First-principles data

## MgCd2Zn3O6 [R3, No. 146]
HISS results
me*: 0.29 m₀

## BaPbZr2O6 [Imm2, No. 44]
HSE06+BSE results
refractive index at 589 nm including excitonic effects: 2.409

## Hf3Zr [P-6m2, No. 187]
HSE06 results
wavenumber of the lowest-lying optical phonon at the Brillouin zone centre (negative if imaginary): 65.49 cm^-1

## PtTe2 [P-3m1], +1% uniaxial strain along [11-20]
PBEsol+SOC results
density of states N(E) averaged over approximately EF ± 0.2 eV: 0.446 states/eV per atom
average vF: 5.022 10⁵ m/s

## CsCaCl3 [P4/mbm, No. 127]
optB88-vdW results
remark: doubtful: it includes the strain energy of another functional's geometry
E_form: -2.6 eV/atom

## Ru2PtNi [Cmmm], +1.6% biaxial strain in the (100) plane
PBEsol results
λe-ph: 0.636
electron mean free path at room temperature: 3.251 nm

## Pt2Cu5Ag [I4/mmm, No. 139]
r2SCAN results
remark: doubtful: the cell and its end members may not have kept one structure
enthalpy of mixing ΔH_mix from the Pm-3m end members PtCu3 and PtAg3: 52.17 meV atom⁻¹

## Zn8SeTe7 [P-42m]
HSE06 results
theoretical E_gap: 2.2 eV